With PBEsol, we obtain for chalcopyrite silver aluminum sulfide a lowest optical phonon at the zone centre (negative if imaginary) of 34.81 cm⁻¹.
With HSE12+SOC, we obtain for GaIn<sub>2</sub>P<sub>2</sub>As (#8) a theoretical band gap of 1.40 eV.
Calculations on CaCsRbH<sub>4</sub> (#107) with HSE06 yield a theoretical smallest direct gap of 4.196 eV.
With EAM (force field), we obtain for L12 PtCo<sub>3</sub> a bulk modulus of 193 GPa.
With PBEsol, we obtain for Cr<sub>4</sub>NbSc (#216) (remark: without LO-TO splitting) a highest zone-center phonon of 383 cm⁻¹.
With PET-OMAD-S (machine-learned potential), we obtain for Na<sub>2</sub>CsBN<sub>2</sub> (#139) a formation energy of -0.55 eV per atom.
With LDA, we obtain for HgZnBe2S4 (#111) a theoretical band gap of 1.82 eV.
With GFN1-xTB (tight binding), we obtain for SiGe (#69) ((001) in-plane biaxial strain of -1%) an energy relative to the unstrained cell of 1.780 meV/atom and a mean in-plane stress, positive in tension of -1.179 GPa.